beta-gallium oxide (space group C2/m), arsenic substitutional on oxygen, threefold (two tetrahedral Ga neighbors) O site, charge +1, no free-carrier scattering, 1e20 defects/cm³ | PBEsol (partly with r2SCAN force constants) + T-matrix and Boltzmann transport (remark: the same calculation in r2SCAN missed its lab check on dopants that give free carriers; the defect's scattering is probably a little low) | mean phonon-defect scattering rate (1.5 THz): 8.9 ns⁻¹ | mean phonon-defect scattering rate (2 THz): 71 ns⁻¹ | mean phonon-defect scattering rate (3 THz): 110 ns⁻¹ | mean phonon-defect scattering rate (4 THz): 110 ns⁻¹ | mean phonon-defect scattering rate (6 THz): 120 ns⁻¹
amorphous In-Ga-Zn oxide (In:Ga:Zn = 2:2:1), In atom (bonded to 6 O at 2.05 to 2.41 Å), defect-free, quenched sample 8 | DFT (r2SCAN) (remark: such values missed their lab check, which had only other elements; a learned potential made the glass) | quadrupole coupling C_Q of ¹¹⁵In: -251 MHz | field-gradient asymmetry η: 0.78
clean (110) surface of NiAl, surface Al atom (bonded to 6 Ni and 4 Al, and to W of the adsorbate; 0.1 Å above the adsorbate-free surface's top heavy atom) beside reacted W(CO)6 (split into C5O5W (on Al and Ni) and CO (on Ni)), coverage 1.08 per nm² | RPBE ΔSCF on r2SCAN+rVV10 geometries (remark: its lab check passed, but had no case like this; other products may be lower) | core-level Al 2p3/2 binding-energy shift (relative to the substrate's own line): -0.02 eV
a-InGaZnO$_4$, O atom (neighbours Ga at 1.89 Å (which has 4 O), In at 2.12 Å (6 O), Zn at 2.17 Å (4 O), In at 2.19 Å (5 O); 2.78 Å from the defect) at an O vacancy (charge 0; the missing O was bonded to 1 In, 1 Ga and 2 Zn; nearest metals In at 1.7 Å, Zn at 1.9 Å, Zn at 2.1 Å, Ga at 2.6 Å and In at 3.3 Å), 1 eV broadening, energy scale calibrated to ZnO's measured peak | r2SCAN with half a core hole (remark: not checked against measurements; a learned potential made the glass) | peak cross-section of the O K-edge absorption (1st of 2 peaks): 1.36 Mb | peak cross-section of the O K-edge absorption (2nd of 2 peaks): 0.82 Mb
zircon-type ZrSiO$_4$, titanium substitutional on zirconium | DD-RSH-CAM (remark: this method missed its lab check on levels) | emission width at 300 K (hole capture at charge -1): 0.74 eV
gaseous tris(tert-butyl)gallium (Ga(tBu)3), C atom (bonded to 3 C and Ga; one of 3 alike), isolated molecule | r2SCAN ΔSCF on r2SCAN+rVV10 geometries (remark: its lab check passed, but lacked some of these elements) | core-level C 1s binding energy (from the vacuum level, calibrated to one measured line): 289.50 eV | core-level C 1s binding-energy shift (relative to C bonded to 4 H in gaseous CH4): -1.34 eV | initial-state part of the C 1s shift (relative to C bonded to 4 H in gaseous CH4): 0.56 eV | final-state (screening) part of the C 1s shift (relative to C bonded to 4 H in gaseous CH4): -1.90 eV
H-covered GaN(0001)-2×2 with N adatoms, neutral In atom on Ga's site, 1.05 nm² cell | r2SCAN+rVV10 | mean length of the In atom's bonds to the host (in the top atomic layer (a covered site)): 2.13 Å | mean length of the In atom's bonds to the host (in the top atomic layer (a site that bears an adatom)): 2.16 Å | mean length of the In atom's bonds to the host (in the third atomic layer): 2.17 Å | mean length of the In atom's bonds to the host (in the fifth atomic layer): 2.11 Å
α-quartz SiO2(0001) with 9.7 geminal silanols per nm², band of the Si-O stretch of OH bonded to Si (the higher in wavenumber of 2 such; one mode per cell), 1.4 nm² cell | r2SCAN+rVV10 (remark: such values missed their lab check in r2SCAN+rVV10) | harmonic wavenumber: 949 cm-1 | harmonic wavenumber with D in place of H: 946 cm-1
N$_2$O adsorbed on F-terminated Si(100)-(2×1) with one F per dimer atom, coverage 0.85 per nm², reacted: split into N2 (unbound) and O (on Si), 1 N-O bond opened | rev-vdW-DF2//r2SCAN+rVV10 (remark: not checked against measurements; other products may be lower) | reactive adsorption energy from the gas (negative if exothermic): -4.89 eV
Si(OH)$_2$F-H dissolved in H2O, before any attack on the bond shown by the dash | B3LYP-D4/C-PCM | Si-H distance (bond to the leaving group): 1.460 Å
Pca2₁ ZrO$_2$ with Ga on 6.25% and Ta on 6.25% of the cation sites, stress-free, one quasi-random Zr28Ga2Ta2O64 cell | r2SCAN+rVV10 | density: 6.306 g/cm³ | effective polar phonon frequency: 298 cm-1
Si dangling bond (backed by two Si and one O) near the interface of SiO2 on Si(001) (model 3), 0.8 Å into the Si from interface 2, Fermi level at the VBM of Si, against H2 molecules | DFT (r2SCAN) (remark: one site in one model; not checked against measurements) | formation energy from the H-passivated site (charge +1): 0.75 eV | formation energy from the H-passivated site (charge 0): 1.03 eV | formation energy from the H-passivated site (charge -1): 2.15 eV
Ruddlesden-Popper Sr2TiO4 with 1 K for Sr and 1 Ta for Ti in 4 formula units, lowest arrangement found, stress-free, space group Pmm2, the ideal Ruddlesden-Popper cell's axes a ≤ b, single domain at 0 K and fixed strain | r2SCAN+rVV10 with PBEsol's Born charges and ε∞ (remark: this method missed its lab check) | mean static permittivity: 59.1 | static permittivity along a: 80.4 | static permittivity along b: 80.4 | static permittivity along c: 16.6
ZnMe2 adsorbed on amorphous HfO2 with 6.7 OH per nm², coverage 0.84 per nm², intact | r2SCAN+rVV10 (remark: not checked against measurements; one small patch, and a learned potential made the glass) | adsorption energy (negative if bound): -0.82 eV
H-elimination step cyclo[CCCHCH(O)CHCH]* → cyclo[CCCCHCH(O)CH]* + H* on an Mo(110) slab | harmonic transition-state theory on optB88-vdW//rev-vdW-DF2 (remark: the same calculation in rev-vdW-DF2 missed its lab check on barriers) | log10 of the forward rate constant in s⁻¹ (200 °C): -0.4 | log10 of the forward rate constant in s⁻¹ (300 °C): 2.0 | log10 of the forward rate constant in s⁻¹ (400 °C): 3.7 | log10 of the backward rate constant in s⁻¹ (300 °C, per site at unit coverages): 3.8
reaction H$_2$O$_2$ + Mo(O)$_2$(OH)(OMo(O)$_2$(OH)) → Mo(O)$_2$(OH)$_2$ + Mo(O)$_2$(OH)(OOH) in aqueous solution, undissociated molecules at 1 mol/L in pure water, no explicit solvent | PBE0-D3(BJ)/SMD//B3LYP-D4 (remark: checked against only a few measurements) | Gibbs energy of reaction at 25 °C: 19.3 kJ/mol
wurtzite AlN with Mg on 12.5% of the cation sites and Ti on 12.5% of the cation sites, stress-free, one quasi-random Al36Mg6Ti6N48 cell | HSE06 on r2SCAN+rVV10 geometries (remark: this method missed its lab check) | calculated band gap (counting any defect levels): 2.62 eV
a-Ta$_2$O$_5$ functionalized with OH at 4.7 groups/nm², surface Ta atom (bonded to 6 O; 2.8 Å below the surface's top heavy atom; one of 3 alike) | PBEsol ΔSCF on r2SCAN+rVV10 geometries (remark: its lab check passed, but had no case like this; one small patch, and a learned potential made the glass; the surface is metastable, as it has a lower form; its calibration, in a metal, may not carry over; less sure for a transition metal in a compound) | core-level Ta 4f7/2 binding energy (from the vacuum level, calibrated to one measured line): 30.28 eV
pre-reaction complex of the gas-phase protolysis RhCl(CO)$_2$ + (CH$_3$)$_3$CNH$_2$ → Rh((CH$_3$)$_3$CNH)(CO)$_2$ + HCl, singlet | r2SCAN-D4//ωB97X-D3(BJ) (remark: not checked against measurements) | enthalpy at 298 K relative to the separated reactants: -172.1 kJ/mol
β-Si3N4(0001) with 6.0 NH2 and 6.0 NH per nm², etch step (*N)2(*NH)Si(OH) + HF(g) + H2O(g) → (*N)2(*NH)SiF + H2O(g) + H2O(g) (HF replacing OH, with H2O as the proton's relay), 1.50 nm² cell | HSE06-D3(BJ)//r2SCAN+rVV10 (remark: not checked against measurements) | co-adsorption energy of both molecules before reaction (negative if bound): -1.27 eV | reaction energy (from the separated reactants to the separated products): -0.21 eV | reaction energy (from the separated reactants to the adsorbed products, before desorption): -1.18 eV | desorption energy of both gaseous products: 0.97 eV
Ti(O)H$_2$ → TiH$_2$ + O (gas phase) | r2SCAN-D4//ωB97X-D3(BJ) (remark: not checked against measurements) | bond dissociation energy at 0 K: 7.20 eV
*SiCl$_2$I → *SiCl$_2$ + *I on CoSi$_2$(111) (Si-terminated) | RPBE//rev-vdW-DF2 (remark: not checked against measurements) | reaction energy (each species adsorbed separately): -0.40 eV
substitutional nitrogen impurity (N_O) in amorphous In$_2$O$_3$, at an O site originally bonded to In at 2.09 Å, In at 2.10 Å, In at 2.17 Å | HISS (remark: a learned potential made the glass; not checked against measurements, and a related check on crystals missed; one site in one model) | transition level below conduction band (+1/-1): 0.76 eV | transition level above valence band (+1/-1): 2.10 eV
B-Nb2O5 (space group C2/c), Sn on Nb's site | r2SCAN with HSE06 band edges + a polaron self-interaction correction (remark: a charge may not be stable; such peaks were too low in GaN; this method missed its lab check on levels) | emission peak if radiative (electron capture at charge 0): 1.77 eV
nickel monosilicide (space group Pnma), substrate-free layer, 0.84 nm thick, parallel to the (001) plane, 12 atomic layers, both faces Si-terminated and cut 0.59 Å above the next Ni layer, with 5.9 F atoms/nm² adsorbed in an ordered layer on the top face, 300 K, current along [010], by projection on atomic spheres | DFT (r2SCAN) | share of the ballistic conductance (layer 6 from the top, Ni): 12.8 % | share of the ballistic conductance (layer 7 from the top, Ni): 12.5 % | share of the ballistic conductance (layer 8 from the top, Si): 3.2 % | share of the ballistic conductance (layer 9 from the top, Si): 2.9 % | share of the ballistic conductance (layer 10 from the top, Ni): 11.4 % | share of the ballistic conductance (layer 11 from the top, Ni): 14.8 %
splitting of chemisorbed TiHI₃ into adsorbed TiI₃ and a hydrogen adatom on Al-terminated Al₃Ti(110) | optB88-vdW//rev-vdW-DF2 (remark: this method puts whole depositions too far uphill) | reaction energy (each species adsorbed separately): 0.31 eV
fluorinated bixbyite Y$_2$O$_3$(111) surface (9.3 F/nm²), surface Y atom (bonded to 3 O and 3 F; 1.0 Å below the surface's top heavy atom; one of 2 alike) | PBEsol ΔSCF on r2SCAN+rVV10 geometries (remark: its lab check passed, but had no case like this; one of several forms of this termination; less sure for a transition metal in a compound) | core-level Y 3d5/2 binding-energy shift (relative to the substrate's own line): 1.56 eV
aqueous conversion of [Cu(N2H4)(H2O)2]⁺ (T-shaped, singlet, ligand bound by 1 amine N) to [Cu(N2H4)(H2O)]⁺ (linear, singlet, ligand bound by 1 amine N), balanced by liquid water; ligand, in any protonation state: hydrazine | ωB97M-V/SMD//B3LYP-D4 with no outer waters (remark: not checked against measurements) | standard Gibbs energy change at 25 °C: -6.9 kJ/mol
aqueous cleavage of the Ti-N bond of Ti(NH2)3-NHTi(NH2)3 (a cluster model of a nitrogen-rich nitride of Ti) by HF with H3O⁺, 3 further explicit waters, etchant at 1 mol/L, its parts already together, a path on which the metal first binds the new group | LC-ωPBE-D3(BJ)/SMD//B3LYP-D4 (remark: this method missed its lab check; the vibrations don't confirm a saddle; a lower path may exist; the metal has fewer neighbors than in many solids, so may react far more easily than its film; the metal may hold too few waters; ωB97M-V's barriers on metals are below measured ones; forms with a further bridge, which can be much lower, were left out) | Gibbs energy barrier at 25 °C (largest rise from the reactants or any minimum reached first): 133.7 kJ/mol | log10 of the Eyring rate per bond in s⁻¹ (25 °C, 1 mol/L of preassociated etchant): -10.6
the reaction Ru(C6H6)(chd)* → Ru(cyclo[CH2CHCHCHCHCH])(C6H6)* + H* on Ru/Si-terminated CsCl-type RuSi(110), chd: 1,3-cyclohexadiene | harmonic transition-state theory on RPBE//rev-vdW-DF2 | log10 of the backward rate constant in s⁻¹ (300 °C, per site at unit coverages): 13.1 | log10 of the reaction probability per collision from the gas (300 °C): -17.4
substitution of Si by Ti at the coincidence interface formed by the Si-terminated (111) surface of CoSi$_2$ and the Ta-terminated (0001) surface of WC-type TaN, one solute atom per 0.86 nm², matched at 7:12 surface cells, rotated by 10.9°, TaN strained by -2.2% and -2.2% | DFT (PBEsol) (remark: the same calculation in r2SCAN missed its lab check; an idealized interface, with no sites tried inside the TaN; the conductor would break within itself first) | Rice-Wang change in the work of separation per solute atom (negative if embrittling) (solute on the TaN fracture surface): 3.29 eV
tetragonal diplatinum silicide | rev-vdW-DF2 | harmonic enthalpy of formation at 298 K: -0.668 eV/atom